Simulation summary

Q: What does HSE06+D3(BJ)//r2SCAN+rVV10 give for a 2-atom niobium nucleus on the surface of monolayer MoS2 (lowest form found, unreacted with the surface) (remark: the same calculation in r2SCAN+rVV10 missed its lab check)?
A: The binding energy per atom against isolated adatoms (positive if bound) is 0.88 eV, the energy to detach one atom as an isolated adatom is 1.76 eV and the binding energy per atom against free atoms (positive if bound) is 3.73 eV.

Task: estimate the DFT-PBEsol result for a 4-atom W cluster on W(110) (lowest form found, unreacted with the surface) (remark: the same calculation in r2SCAN+rVV10 missed its lab check).
Answer: binding energy per atom against isolated adatoms (positive if bound) 0.50 eV, energy to detach one atom as an isolated adatom 1.11 eV, energy per atom relative to the bulk metal 1.01 eV, binding energy per atom against free atoms (positive if bound) 8.13 eV and energy to split into adsorbed clusters of 2 and 2 atoms 1.31 eV

Task: estimate the r2SCAN+rVV10 result for a 3-atom W cluster on hydroxylated α-Al2O3(0001), with 15.3 bridging OH per nm² (lowest form found, unreacted with the surface) (remark: this method missed its lab check; rests on an intact structure that is metastable against reacting with the surface; the flat form isn't level).
Answer: binding energy per atom against isolated adatoms (positive if bound) 2.65 eV, energy per atom relative to the bulk metal 4.79 eV and binding energy per atom against free atoms (positive if bound) 3.56 eV

Task: estimate the HSE06+D3(BJ)//r2SCAN+rVV10 result for a 2-atom tin nucleus on the clean AlN(10-10) surface (lowest form found, unreacted with the surface) (remark: the same calculation in r2SCAN+rVV10 missed its lab check).
Answer: binding energy per atom against isolated adatoms (positive if bound) 0.32 eV, energy to detach one atom as an isolated adatom 0.65 eV and binding energy per atom against free atoms (positive if bound) 3.24 eV

Q: What does r2SCAN+rVV10 give for Ta_4 on O-terminated TiN(111), O filling every site of the next N layer (lowest form found, unreacted with the surface) (remark: this method missed its lab check; a much lower form may have been missed; a larger cell may hold a lower, longer shape; rests on an intact structure that is metastable against reacting with the surface; an idealized termination)?
A: The binding energy per atom against isolated adatoms (positive if bound) is -0.08 eV, the energy to detach one atom as an isolated adatom is 0.54 eV, the energy per atom relative to the bulk metal is 2.56 eV, the binding energy per atom against free atoms (positive if bound) is 5.75 eV and the energy to split into adsorbed clusters of 2 and 2 atoms is 2.97 eV.

Q: What does r2SCAN+rVV10 give for a 6-atom Ir cluster on monolayer h-BN (lowest form found, unreacted with the surface) (remark: this method missed its lab check)?
A: The binding energy per atom against isolated adatoms (positive if bound) is 3.28 eV, the energy to detach one atom as an isolated adatom is 5.04 eV, the energy per atom relative to the bulk metal is 3.24 eV, the binding energy per atom against free atoms (positive if bound) is 4.34 eV, the energy to split into adsorbed clusters of 4 and 2 atoms is 5.47 eV and the energy to split into adsorbed clusters of 3 and 3 atoms is 5.91 eV.

Q: What does RPBE give for a 2-atom cobalt cluster on the bare (001) face of β-Mo2N (lowest form found, unreacted with the surface) (remark: the same calculation in r2SCAN+rVV10 missed its lab check; rests on an intact structure that is metastable against reacting with the surface; its magnetic state differs between methods)?
A: The binding energy per atom against isolated adatoms (positive if bound) is -0.01 eV, the energy to detach one atom as an isolated adatom is -0.02 eV, the energy per atom relative to the bulk metal is 1.17 eV and the binding energy per atom against free atoms (positive if bound) is 3.18 eV.

Q: What does DFT-PBEsol give for a 4-atom antimony nucleus on the surface of monolayer WS2 (lowest form found, unreacted with the surface) (remark: the same calculation in r2SCAN+rVV10 missed its lab check)?
A: The binding energy per atom against isolated adatoms (positive if bound) is 2.48 eV, the energy to detach one atom as an isolated adatom is 4.06 eV, the binding energy per atom against free atoms (positive if bound) is 2.68 eV and the energy to split into adsorbed clusters of 2 and 2 atoms is 3.45 eV.

Q: What does DFT-PBEsol give for a 4-atom Ni cluster on bare cubic TaN(100), distorted (lowest form found, unreacted with the surface) (remark: the same calculation in r2SCAN+rVV10 missed its lab check; a much lower form may have been missed; a soft, vacancy-free slab, unlike the real crystal; the flat form isn't level)?
A: The binding energy per atom against isolated adatoms (positive if bound) is 0.56 eV, the energy to detach one atom as an isolated adatom is 0.73 eV, the energy per atom relative to the bulk metal is 0.94 eV, the binding energy per atom against free atoms (positive if bound) is 4.52 eV and the energy to split into adsorbed clusters of 2 and 2 atoms is 0.55 eV.

Task: estimate the rev-vdW-DF2 result for a 2-atom Au cluster on graphene (lowest form found, unreacted with the surface) (remark: the same calculation in r2SCAN+rVV10 missed its lab check).
Answer: binding energy per atom against isolated adatoms (positive if bound) 1.20 eV, energy to detach one atom as an isolated adatom 2.41 eV, energy per atom relative to the bulk metal 1.78 eV and binding energy per atom against free atoms (positive if bound) 1.59 eV

Q: What does DFT-PBEsol give for a 6-atom Rh cluster on the β-Si3N4(10-10) surface with NH2 and NH groups at 4.5 and 4.5 per nm², respectively (lowest form found, unreacted with the surface) (remark: the same calculation in r2SCAN+rVV10 missed its lab check; an atom lies within the surface)?
A: The binding energy per atom against isolated adatoms (positive if bound) is 1.51 eV, the energy per atom relative to the bulk metal is 2.21 eV, the binding energy per atom against free atoms (positive if bound) is 4.47 eV, the energy to split into adsorbed clusters of 4 and 2 atoms is 3.32 eV and the energy to split into adsorbed clusters of 3 and 3 atoms is 4.42 eV.

Task: estimate the RPBE result for Pt_2 cluster adsorbed on Ir(111) (lowest form found, unreacted with the surface) (remark: the same calculation in r2SCAN+rVV10 missed its lab check).
Answer: binding energy per atom against isolated adatoms (positive if bound) 0.10 eV, energy to detach one atom as an isolated adatom 0.20 eV, energy per atom relative to the bulk metal 0.51 eV and binding energy per atom against free atoms (positive if bound) 4.32 eV